First-principles data

Nb on Ti's site in free-standing monolayer TiS3 by dielectric-dependent range-separated hybrid r2SCAN (remark: a charge is only barely stable; such values missed their lab check) => transition level above valence band (0/-1) 1.50 eV, transition level below conduction band (0/-1) 0.01 eV, transition level relative to the vacuum level (0/-1) -4.53 eV
4H-silicon carbide [P6_3mc, #186], interstitial Au atom (Au_i), global-minimum configuration found for each charge state by r2SCAN (remark: not checked against measurements) => transition level above valence band (+2/+1) 0.27 eV, pressure coefficient of the transition level's height above the valence band (+2/+1) 3 meV/GPa, pressure coefficient of the transition level's depth below the conduction band (+2/+1) 0 meV/GPa
quartz-type germanium dioxide, substitutional W on the Ge site (WGe) by G0W0 from r2SCAN + r2SCAN relaxation energies (remark: spin-orbit coupling matters here, and is left out; less sure for a partly filled d or f shell; the host's gap may be too narrow; not converged with the cell's size; not checked against measurements) => transition level above valence band (+2/+1) 3.92 eV
beta-silicon nitride, N-on-Si antisite defect (NSi), total magnetic moment 0 μB for q = -1 and 1 μB for q = -2 by DD-r2SCAN => transition level above valence band (-1/-2) 3.37 eV, transition level below conduction band (-1/-2) 3.59 eV
Y_N in free-standing monolayer h-BN by HSE06 (remark: the same atoms are lower as another defect; such values missed their lab check) => transition level above valence band (+1/0) 2.17 eV, transition level relative to the vacuum level (+1/0) -4.40 eV
diamond cubic silicon, interstitial Tc atom (Tc_i), global-minimum configuration found for each charge state by r2SCAN => transition level above valence band (+1/0) 0.37 eV, pressure coefficient of the transition level's height above the valence band (+1/0) -7 meV/GPa, pressure coefficient of the transition level's depth below the conduction band (+1/0) -10 meV/GPa
α-quartz silica, interstitial Fe atom (Fe_i), total magnetization (μB): 3 for q = +1, 4 for q = 0, metastable minimum for q = +1 by DD-r2SCAN => transition level above valence band (+1/0) 7.84 eV, transition level below conduction band (+1/0) 2.75 eV
zinc-blende SiGe [F-43m, #216], substitutional Ru on the Si site (RuSi), ordered alloy, lowest-energy configuration for each charge state by r2SCAN (remark: the same atoms are lower as another defect; one charge would lose its carrier to a band; not checked against measurements) => transition level above valence band (0/-1) 0.92 eV, pressure coefficient of the transition level's height above the valence band (0/-1) 4 meV/GPa, pressure coefficient of the transition level's depth below the conduction band (0/-1) -21 meV/GPa
ZrO2 [P42/nmc], Ru on Zr's site by DD-RSH-CAM (remark: less sure for a partly filled d or f shell) => transition level above valence band (-1/-2) 4.78 eV, transition level below conduction band (-1/-2) 1.89 eV, transition level above valence band (-2/-4) 4.91 eV, transition level below conduction band (-2/-4) 1.76 eV
diamond-cubic Ge [Fd-3m], N on Ge's site next to interstitial O, in its lowest form at each charge by HSE06 => transition level above valence band (+1/0) 0.17 eV, pressure coefficient of the transition level's height above the valence band (+1/0) 46 meV/GPa, pressure coefficient of the transition level's depth below the conduction band (+1/0) 5 meV/GPa
rhombohedral barium titanate [R3m, #160], substitutional Cu on the Ti site (CuTi) by r2SCAN with HSE06 band edges (remark: less sure for a partly filled d or f shell; the host's gap is unsure; this method missed its lab check) => transition level above valence band (-1/-2) 1.59 eV, transition level below conduction band (-1/-2) 2.37 eV, transition level above valence band (-2/-3) 2.81 eV, transition level below conduction band (-2/-3) 1.15 eV
monoclinic hafnium oxide [P2_1/c, #14], Hf vacancy defect (VHf), total magnetic moment 1 μB for q = -3 and 0 μB for q = -4 by HISS (remark: one charge is never the lowest (negative U); this method missed its lab check) => transition level above valence band (-3/-4) 2.52 eV, transition level below conduction band (-3/-4) 4.05 eV
2H-MoSe2 [P63/mmc], Na on Mo's site by HSE06 (remark: a less sure level) => transition level above valence band (0/-1) 0.33 eV, transition level below conduction band (0/-1) 1.08 eV, transition level above valence band (-1/-2) 0.91 eV, transition level below conduction band (-1/-2) 0.50 eV
anosovite-type tantalum(V) nitride, substitutional La on the Ta site (LaTa), Wyckoff position 8f, coordinated by 6 N at 2.09 Å on average by HSE06 (remark: less sure for a partly filled d or f shell) => transition level above valence band (+4/0) 0.70 eV, transition level below conduction band (+4/0) 1.57 eV, transition level above valence band (0/-2) 1.42 eV, transition level below conduction band (0/-2) 0.85 eV
ZB indium phosphide, interstitial H atom next to an interstitial H atom (H_i–H_i), global-minimum configuration found for each charge state by r2SCAN (remark: the pair may not be bound; one charge would lose its carrier to a band) => transition level above valence band (+2/0) -0.08 eV, pressure coefficient of the transition level's height above the valence band (+2/0) -73 meV/GPa, pressure coefficient of the transition level's depth below the conduction band (+2/0) 158 meV/GPa
interstitial O in amorphous Ga-Zn oxide (Ga:Zn = 1:1), at a site where it rests at charge 0 as a peroxide ion, with O bonded to Ga at 1.88 Å, Zn at 1.99 Å, and O bonded to Zn at 1.98 Å, Zn at 1.98 Å by HSE06 (remark: a learned potential made the glass; not checked against measurements, and a related check on crystals missed; one site in one model) => transition level above valence band (0/-2) 1.57 eV
zircon-type hafnium silicate, substitutional Al on the Si site (AlSi), total magnetic moment 1 μB for q = 0 and 0 μB for q = -1 by DD-r2SCAN (remark: the same atoms are lower as another defect) => transition level above valence band (0/-1) 1.45 eV, transition level below conduction band (0/-1) 7.14 eV
2H-MoS2 [P63/mmc], Gd on Mo's site by G0W0 from r2SCAN + r2SCAN+rVV10 relaxation energies (remark: not converged with the cell's size; the carriers may be the host's own; not checked against measurements; 4f levels left out) => transition level above valence band (-1/-2) 0.84 eV
bixbyite indium oxide, substitutional As on the O site (AsO) by G0W0 from r2SCAN + r2SCAN relaxation energies (remark: an unsure finite-size correction; a charge may not be stable; the host's gap may be too narrow; a doubtful quasiparticle; not converged with the cell's size; not checked against measurements) => transition level above valence band (+4/+3) 1.50 eV
zinc-blende ZnSe, substitutional Y on the Zn site (YZn) by HSE06 + a hydrogenic model with r2SCAN's band mass (remark: the host's gap may be too narrow; this method missed its lab check) => transition level above valence band (+1/0) 2.40 eV, transition level below conduction band (+1/0) 0.02 eV
vacancy on an inner site of N in free-standing monolayer MoSi2N4 by r2SCAN+rVV10 (remark: such values missed their lab check) => transition level above valence band (+1/0) 0.61 eV, transition level below conduction band (+1/0) 1.30 eV, transition level relative to the vacuum level (+1/0) -4.87 eV, transition level above valence band (0/-1) 1.42 eV, transition level below conduction band (0/-1) 0.48 eV, transition level relative to the vacuum level (0/-1) -4.05 eV
interstitial O in a non-crystalline In-Ga-Zn mixed oxide (In:Ga:Zn = 4:1:1 by moles of metal), per-site values, averaged by r2SCAN (remark: a learned potential made the glass; not checked against measurements, and a related check on crystals missed) => transition level above valence band (0/-2) 0.63 eV
tetragonal perovskite lead titanate, substitutional Sn on the Pb site (SnPb) by DD-RSH-CAM => transition level above valence band (+2/0) 1.27 eV, transition level below conduction band (+2/0) 2.61 eV
alpha-gallium oxide, substitutional S on the O site (SO) by HSE06 (remark: an unsure finite-size correction; the host's gap may be too narrow) => transition level above valence band (+6/+5) 1.40 eV, transition level below conduction band (+6/+5) 3.24 eV
inverse spinel zinc orthostannate [P4_122, #91], substitutional Cl on the O site (ClO), 8d site, nearest neighbors 3 Zn + 1 Sn, mean bond length 2.04 Å by HSE06 + a hydrogenic model with r2SCAN's band mass (remark: the host's gap may be too narrow; this method missed its lab check) => transition level above valence band (+1/0) 3.30 eV, transition level below conduction band (+1/0) 0.03 eV
w-aluminum nitride, substitutional Co on the Al site (CoAl) by r2SCAN with HSE06 band edges (remark: less sure for a partly filled d or f shell; a charge may not be stable; the host's gap may be too narrow; this method missed its lab check) => transition level above valence band (-1/-2) 5.37 eV, transition level below conduction band (-1/-2) 0.22 eV
IGZO (InGaZnO4) [P2/m, #10], interstitial N atom (N_i), ordered-cation model, N↑ − N↓ equivalent to 0 μB at q = +3 and 1 μB at q = +2 by DD-r2SCAN (remark: an unsure charge correction) => transition level above valence band (+3/+2) 1.32 eV, transition level below conduction band (+3/+2) 2.76 eV
trigonal yttrium oxyfluoride, substitutional N on the F site (NF) by DD-RSH-CAM (remark: the carriers may be the host's own; a charge may not be stable; the host's gap may be too wide) => transition level above valence band (+4/+3) 2.37 eV, transition level below conduction band (+4/+3) 6.15 eV
PZT 50/50 (Pb2ZrTiO6) [R3m, #160], substitutional N on the O site (NO), Wyckoff site 9b, coordinated by 1 Zr, 1 Ti and 1 Pb at an average distance of 2.19 Å by DD-RSH-CAM (remark: an unsure finite-size correction; this method missed its lab check) => transition level above valence band (+5/+4) 1.20 eV, transition level below conduction band (+5/+4) 3.19 eV
carbon (C) [Fd-3m, #227], interstitial H atom next to a substitutional Al dopant (H_i–Al_C), global-minimum configuration found for each charge state by r2SCAN (remark: the pair may not be bound) => transition level above valence band (0/-1) 3.72 eV, pressure coefficient of the transition level's height above the valence band (0/-1) 18 meV/GPa, pressure coefficient of the transition level's depth below the conduction band (0/-1) -13 meV/GPa
monoclinic arsenic triselenide [P2_1/c, #14], substitutional Cu on the As site (CuAs), 4e site, 3-fold Se coordination, ⟨d⟩ = 2.43 Å by DD-RSH-CAM (remark: less sure for a partly filled d or f shell; this method missed its lab check) => transition level above valence band (+2/-1) 0.60 eV, transition level below conduction band (+2/-1) 1.58 eV, transition level above valence band (-1/-2) 1.69 eV, transition level below conduction band (-1/-2) 0.50 eV
cubic perovskite strontium titanate, substitutional Ni on the Sr site (NiSr) by DD-RSH-CAM (remark: less sure for a partly filled d or f shell; a charge may not be stable; this method missed its lab check) => transition level above valence band (0/-2) 4.25 eV, transition level below conduction band (0/-2) 0.02 eV